Computed values

Formula, Space group, Theory, Calculated bandgap energy [eV]
AuPH, R-3m, HSE06, 2.41